Calculated properties

With r2SCAN, we obtain for Nb12Fe2PdRu (space group #202) a computed band gap of 0.00 eV.